Simulation summary

[hybrid DFT (HSE06)] wurtzite gallium nitride, Mo atom occupying a Ga lattice site (Mo_{Ga}), charge +2, spin 1/2, about Cs symmetry, nucleus: Ga with 4 N at 1.91 to 2.02 Å, 3.25 Å from the atom with the most spin, mean of 2 alike (remark: the isotropic part lacks core polarization): A_iso(⁶⁹Ga) = 59.9 MHz, axial hyperfine coupling constant b of ⁶⁹Ga (with A∥ = a + 2b) = 4.62 MHz
[PBEsol on HSE06 geometries] beta-gallium oxide, Be atom occupying a Ga lattice site adjacent to an Al atom occupying a Ga lattice site (Be_{Ga}–Al_{Ga}), charge +1, spin 1, on the Ga site with 4 O at a mean 1.84 Å and the Ga site with 6 O at a mean 2.00 Å, about C1 symmetry, nucleus: Ga with 4 O at 1.81 to 1.93 Å, 3.37 Å from the atom with the most spin (remark: the isotropic part lacks core polarization): A_iso(⁶⁹Ga) = -29.3 MHz, axial hyperfine coupling constant b of ⁶⁹Ga (with A∥ = a + 2b) = -0.46 MHz
[PBEsol on HSE06 geometries] cubic gallium arsenide, Cr atom occupying a Ga lattice site (Cr_{Ga}), charge 0, spin 3/2, about C3v symmetry, nucleus: Ga with 4 As at 2.44 to 2.46 Å, 3.97 Å from the atom with the most spin, mean of 3 alike (remark: the isotropic part lacks core polarization): A_iso(⁶⁹Ga) = 21.5 MHz, axial hyperfine coupling constant b of ⁶⁹Ga (with A∥ = a + 2b) = -0.16 MHz